We ran PBEsol on Re_2/H:Si(100)-(2×1), each dimer atom singly H-capped (lowest-energy configuration found, surface reaction allowed) (remark: the same calculation in r2SCAN+rVV10 missed its lab check; an atom lies within the surface; includes the cost of raising sunken adatoms to the surface; it reacts with the surface, and a lower structure may well be missing) and found that its binding energy per atom relative to isolated adatoms (positive = bound) is 0.28 eV. We ran PBEsol on HfO$_{2}$ + 6.25 at.% Sr (cation basis), orthorhombic Pbca, antipolar, with 3.12% of O sites empty to balance the dopant charge (Hf$_{30}$Sr$_{2}$O$_{62}$ SQS supercell, one configuration, matched to the polar phase's (001) plane at -2% biaxial strain, own lowest-energy orientation) (remark: not checked against measurements) and found that its energy referenced to the polar Pca21 film is -55.2 meV per formula unit. We ran rev-vdW-DF2//r2SCAN+rVV10 on the reaction HI(g) → I(surface) + 1/2 H2(g) on rhodium (100) surface, bare before adsorption, with 7.0 × 10¹⁴ I atoms/cm² adsorbed (1.15 nm² slab cell) (remark: r2SCAN+rVV10 missed its lab check; r2SCAN+rVV10's magnetism here may be an artefact) and found that its ΔE$_{r}$ averaged over coverage from 0 to this value is -2.07 eV. When silver (111) surface, bare before adsorption, with 10.4 × 10¹⁴ O atoms/cm² adsorbed (0.86 nm² slab cell) is calculated with r2SCAN+rVV10 (remark: a rebuilt layer, which a real surface needn't reach), the Bader charge averaged over added oxygen atoms that each bind 4 Ag and sit over 0.6 Å below one or more of those is -0.99 e and the mean bond length d_O–Ag of an added O atom bound to 4 Ag with at least one of them over 0.6 Å higher than itself is 2.212 angstrom.